Si2CGe [P3m1]
functional: GFN1-xTB (tight binding)
density of electronic states g(E) within roughly 0.4 eV on either side of the Fermi level: 0.108 states/eV per atom

TiNb3O8 [Immm], biaxially strained by -3% in the (001) plane
functional: PBEsol
density of electronic states g(E) within roughly 0.4 eV on either side of the Fermi level: 0.406 states/eV per atom
total energy per atom referenced to zero strain: 37.43 meV atom⁻¹
mean biaxial stress (tension positive): -18.72 GPa

GaAl11 [Amm2]
functional: r2SCAN
density of electronic states g(E) within roughly 0.4 eV on either side of the Fermi level: 0.361 states/eV per atom

orthorhombic Ni2Si, uniaxially strained by +1% along [001]
functional: PBEsol
density of electronic states g(E) within roughly 0.4 eV on either side of the Fermi level: 0.420 states/eV per atom
total energy per atom referenced to zero strain: 0.745 meV atom⁻¹

Mo2Re2S5Se3 [Pm], -0.8% uniaxial strain along [010]
functional: LDA
density of electronic states g(E) within roughly 0.4 eV on either side of the Fermi level: 0.407 states/eV per atom

V2Te3 [P-31c]
functional: PBEsol
density of electronic states g(E) within roughly 0.4 eV on either side of the Fermi level: 0.957 states/eV per atom
spin polarization ratio near the Fermi energy: 60.54 %
largest local spin magnetic moment μ_spin: 1.886 μ_B

SnFe3Ge2 [P-6m2], spin-polarized, FM
functional: PBE
density of electronic states g(E) within roughly 0.4 eV on either side of the Fermi level: 0.802 states/eV per atom
spin polarization ratio near the Fermi energy: -45.31 %
largest local spin magnetic moment μ_spin: 1.502 μ_B

AgAuSe [Fddd]
functional: PBEsol
density of electronic states g(E) within roughly 0.4 eV on either side of the Fermi level: 0.060 states/eV per atom

MnAu [Pm-3m], constrained to the MnHg lattice
functional: r2SCAN
density of electronic states g(E) within roughly 0.4 eV on either side of the Fermi level: 0.427 states/eV per atom
largest local spin magnetic moment μ_spin: 4.302 μ_B
experiment: unstrained MnAu (CsCl type, tetragonally distorted at room temperature, P4/mmm): ordered moment 4.6 μB (for Mn, extrapolated to 0 K)

HfTiVN3 [C2/m]
functional: LAK
density of electronic states g(E) within roughly 0.4 eV on either side of the Fermi level: 0.354 states/eV per atom
spin polarization ratio near the Fermi energy: 9.03 %
largest local spin magnetic moment μ_spin: 1.891 μ_B

Sn3Ge2C9 [R3m], at 1.5 GPa
functional: LAK
density of electronic states g(E) within roughly 0.4 eV on either side of the Fermi level: 0.109 states/eV per atom

TaNb2WCo8 [R3m], non-spin-polarized
functional: LAK
density of electronic states g(E) within roughly 0.4 eV on either side of the Fermi level: 1.404 states/eV per atom

FeCoO2 [P2/m], -0.75% biaxial strain in the (100) plane
functional: PBEsol
remark: doubtful: the average over energy may be far from the value at the Fermi level itself, and can even change the other way
density of electronic states g(E) within roughly 0.4 eV on either side of the Fermi level: 0.578 states/eV per atom

ordered GeS1.25Se0.75 [P3m1]
functional: PBE+D3(BJ)
density of electronic states g(E) within roughly 0.4 eV on either side of the Fermi level: 0.182 states/eV per atom

HfNb7N8 [Cmmm]
functional: WC
density of electronic states g(E) within roughly 0.4 eV on either side of the Fermi level: 0.435 states/eV per atom

monoclinic Cu6Sn5, biaxially strained by +1.5% in the (001) plane
functional: r2SCAN
density of electronic states g(E) within roughly 0.4 eV on either side of the Fermi level: 0.320 states/eV per atom
total energy per atom referenced to zero strain: 4.165 meV atom⁻¹
mean biaxial stress (tension positive): 2.416 GPa